{"compound": "O vacancy with added NH near the interface of amorphous Al₂O₃ on amorphous In₃GaZn₂O₈", "system": "at a depth of 0.4 Å in amorphous In₃GaZn₂O₈ from interface 1", "method": "HISS", "remark": "one site in one model; a lower structure may be missing; its depth differs with its charge; not checked against measurements", "binding energy (positive if bound) relative to a free NH radical (charge +2 before and after) [eV]": 1.47}